With PBEsol+DMFT, we obtain for a neutral oxygen monovacancy in Sc3NbO (Pm-3m) (simulation box of 40 atoms) a largest paramagnetic-state d-shell local moment at long times of 0.342 μB and a max. instantaneous d moment of 1.863 μB.

Calculations on B substituting for C (next to 3 Cr and 3 Hf) in Hf3CrAl2C2 (P3m1) (1 in 8) with PBEsol+DMFT yield a largest paramagnetic-state d-shell local moment at long times of 1.163 μB and a max. instantaneous d moment of 2.302 μB.

Calculations on the MnIr3Al2 (10-10) surface (P-3m1) (7.3 Å thin film) with PBEsol+DMFT yield a largest paramagnetic-state d-shell local moment at long times of 3.434 μB and a max. instantaneous d moment of 3.629 μB.

With PBEsol+DMFT, we obtain for manganese on the platinum site in pyrite-type PtN2 (12.5% Mn-doped) a largest paramagnetic-state d-shell local moment at long times of 3.244 μB and a max. instantaneous d moment of 3.443 μB.